Computed values

compound; space group; case; method; remark; surface energy σ [J/m2]
Co2RuSn; Fm-3m; (110) surface; DFT-r2SCAN; -; 1.5
ScCu₄Al; Cmmm; (110) facet; DFT-r2SCAN; -; 1.6
Pd₃Cu₃Ga₂; P4̄m2; (100) facet; DFT-r2SCAN; -; 1.5
La₃Pd₄Zn₄; Immm; (121) facet; DFT-PBEsol; -; 1.1
ZrPt₈; I4/mmm; (411) facet; DFT-r2SCAN; -; 2.0
SiAs₄Te₈; F4̄3m; (110) facet; r²SCAN+rVV10; -; 0.3
platinum(II) sulfide; P4₂/mmc; (101) facet; DFT-r2SCAN; -; 0.9
AlTiN2; R-3m; (10-14) surface; DFT-r2SCAN; -; 1.5
ScWSi; P6̄2m; (112̄0) facet; DFT-r2SCAN; -; 2.1
Ba2SiSe4; P21/m; (010) surface; r²SCAN+rVV10; -; 0.5
NaInCl4; Pbcn; (110) surface; r²SCAN+rVV10; -; 0.2
Mg₄PdGa₃; Pmm2; (110) facet; DFT-r2SCAN; perhaps lowered by a distortion; 0.8
Sn₃SbSe₆; P2₁/m; (103̄) facet; r²SCAN+rVV10; -; 0.2
La5Ge6; Cmmm; (111) surface; DFT-r2SCAN; -; 0.8
Cs₁₆Hg₇BeI₈Br₂₄; Cm; (001) facet; DFT-r2SCAN; -; 0.1
SnSi₂₃; Pm3̄n; (110) facet; DFT-r2SCAN; perhaps lowered by a distortion; 1.0
Mg₄SiS₆; Cc; (001) facet; DFT-r2SCAN; -; 0.6
Mo3Ir; Pm-3n; (210) surface; DFT-r2SCAN; -; 3.0
Mn₂Ge; P6₃/mmc; (101̄2) facet; DFT-r2SCAN; -; 1.2
Nb₆Ni₆Zn; R3̄m; (101̄4) facet; DFT-r2SCAN; -; 2.5
Mg₂GeSe₄; I4̄; (110) facet; r²SCAN+rVV10; -; 0.7
Nb₃W; Fm3̄m; (111) facet; DFT-r2SCAN; -; 2.8
Zr₃OsO; Cmcm; (150) facet; DFT-r2SCAN; -; 1.8
MgAu₁₄In; Amm2; (211) facet; DFT-r2SCAN; -; 0.8
Ru₂Ir₃; C2/c; (113̄) facet; DFT-r2SCAN; -; 2.9
Ga2Ge2O7; C2/c; (110) surface; DFT-r2SCAN; -; 1.1
ErMo₂Al₄; I4/mmm; (112) facet; DFT-r2SCAN; -; 1.9
MnGe2Se4; C2/m; (001) surface; r²SCAN+rVV10; -; 0.4
BaAgZn; P63/mmc; (10-12) surface; DFT-r2SCAN; -; 0.5
tin ditelluride; P3̄m1; (0001) facet; r²SCAN+rVV10; -; 0.2
Sc₃TiO; Pm3̄m; (310) facet; r²SCAN+rVV10; -; 1.7
BaCdGeTe4; Ama2; (311) surface; r²SCAN+rVV10; -; 0.4